Within r2SCAN+rVV10, GeSi3O8 (No. 71) is found to have a hole conductivity effective mass (directional harmonic mean) of 1.264 mₑ.
Within PET-OMat-S (machine-learned potential), Ge3Si (No. 156) is found to have an E_f of 0.02 eV per atom.
Within LAK, Al2NiRh (No. 123) is found to have a computed energy band gap of 0.00 eV.
In5P3As2 (No. 119) was studied in DFT-PBE, where its average volume per atom equals 27.7 Å^3/atom.
In2Sc3N5 (No. 71) was studied in MACE-MPA-0 (machine-learned potential), where its average volume per atom equals 12.1 Å^3/atom.
Within SevenNet-0+D3(BJ) (machine-learned potential), Be2HgS2Se (No. 44) is found to have a lowest Γ-point phonon frequency excluding acoustic modes (imaginary reported as negative) of 56.52 cm⁻¹.
Within DFT-PBE, ScAl3N4 (P3m1) is found to have an E_f of -1.40 eV per atom.
Within PET-OMat-S (machine-learned potential), Co3Rh (No. 221) is found to have an average volume per atom of 11.9 Å^3/atom.
Nb2TaSrO6 (No. 38) (+1.6% uniaxial strain along [001]) was studied in DFT (LDA), where its unit-cell parameter a equals 2.892 Å, its length of lattice vector b equals 11.57 Å, its lattice parameter c equals 7.411 Å, its crystallographic density Dx equals 7.371 g/cm^3, its mean nearest-neighbour distance equals 2.029 Å and its shortest bond length from Nb to its first coordination sphere equals 1.913 Å.
Within DFT-r2SCAN, NbTaK2O6 (No. 123) is found to have a crystallographic density Dx of 5.829 g/cm^3 and a unit-cell parameter a of 3.996 Å.
Within DFT-PBE, Ga2PAs (No. 156) is found to have an elastic modulus C33 of 154.7 GPa, an elastic modulus C44 of 36.70 GPa, a VRH Poisson's ratio of 0.230, an empirically estimated Vickers hardness of 6.769 GPa, a vL (polycrystal) of 5.286 km/s and a transverse elastic wave velocity in the polycrystal of 3.128 km/s.
Within DFT-PBEsol, Li2BiNbO6 (R-3) (on the lattice of Li2TaNbO6) is found to have a computed energy band gap of 1.79 eV.
Within optB88-vdW, MoWN2 (No. 194) is found to have a density of states N(E) averaged over approximately EF ± 0.2 eV of 0.359 states/eV per atom.
Nb5C2N3 (No. 166) (-1.2% biaxial strain in the (0001) plane) was studied in DFT-PBEsol, where its perpendicular strain ε⊥ along the (0001) normal equals 1.190 %.
Within PBE+D3(BJ), ReTaS3Se (No. 156) is found to have a crystallographic density Dx of 8.235 g/cm^3, a mean nearest-neighbour distance of 2.445 Å, a unit-cell parameter a of 3.276 Å, a lattice parameter c of 11.77 Å and a ⟨d⟩ from the Re site to its 6 NNs of 2.454 Å.
SnGeO4 (Cmmm) (+0.75% shear strain between [100] and [001]) was studied in rigid-ion Morse (force field), where its elastic strain energy equals 0.396 meV atom⁻¹ and its τ equals 1.591 GPa.